Calculated properties

Q: What does HSE06 + one-dimensional multiphonon theory give for a Cd substitutional on Si in zinc-blende Si0.5Ge0.5 (alloy with ordered site occupancy, spin-only moment 1 μ_B at charge state -1, 0 μ_B at charge state -2) (remark: from an extrapolated curve; other routes probably dominate; such values missed their lab check badly, and real capture can be far faster)?
A: The direct NMP hole capture cross section, 450 K, charge state -2 is 6.6e-22 cm², the hole capture coefficient C_p at 300 K by direct multiphonon capture, initial charge state -2 is 2.8e-16 cm³/s and the thermal activation energy of σ_p near 300 K, hole capture by the defect in charge state -2 is 0.21 eV.